formula; symmetry; system; method; remark; theoretical bandgap [eV]
Ba₂SrY₄O₉; R3c; -; HSE06 hybrid DFT; -; 5.36
LiSnCl3; R3c; -; HSE06 hybrid DFT; -; 4.59
CsLuS2; P63/mmc; -; r²SCAN+rVV10; -; 2.42
Ba₃La₄O₉; R3; -; HSE06 hybrid DFT; -; 4.38
Mo₂Ni₄As₃; Amm2; spin-paired calculation; DFT (PBE); -; 0.00
RbDySe4; P4/nbm; -; HSE06 hybrid DFT; 4f levels left out; 1.25
Rb₂CeF₆; Cmcm; -; r²SCAN+U; -; 3.03
Tl₃SbO₃; P6₃mc; -; r²SCAN+rVV10; -; 1.38
Co6IrPd; Fm-3m; -; DFT (PBE); -; 0.00
nickel ferrite; C2/m; -; r²SCAN+U; -; 1.66
lead perrhenate; P3̄m1; -; r²SCANh; -; 5.10
ordered Rb₀.₅Li₀.₅Br; Cmcm; -; r2SCAN meta-GGA; -; 5.05
Li₂MgTiO₄; I4̄m2; -; HSE06 hybrid DFT; -; 3.47
CsFeH3; Pm-3m; -; r2SCAN meta-GGA; -; 0.00
TiMoGe; Pnma; -; r2SCAN meta-GGA; -; 0.00
ordered HgI₁.₇₅Br₀.₂₅; Pmm2; -; HSE06 hybrid DFT; -; 2.01